strontium silver aluminum silicide SrAg2AlSi (#44) by r2SCAN → stiffness matrix element C11 126 GPa, stiffness matrix element C12 25.9 GPa, stiffness matrix element C13 60.9 GPa, stiffness matrix element C22 126 GPa, stiffness matrix element C23 46.9 GPa, stiffness matrix element C33 115 GPa
B1 Ba2 P1 Pd6 (#166) by r2SCAN → P 3p orbital occupancy per atom 4.0, barycentre of the filled part of the P 3p band referenced to the Fermi energy -3.68 eV
MgZn2MoN4 (I-42m) by r2SCAN → shear modulus 65.0 GPa, E-modulus 170 GPa, Poisson's coefficient ν 0.31, ρ 5.18 g/cm^3, bulk modulus under hydrostatic loading 150 GPa, universal anisotropic index 0.70
ZrNiPdAl5 intermetallic (#107) by r2SCAN → shear modulus 87.0 GPa, E-modulus 213 GPa, Poisson's coefficient ν 0.23, ρ 5.36 g/cm^3, bulk modulus under hydrostatic loading 130 GPa, universal anisotropic index 0.07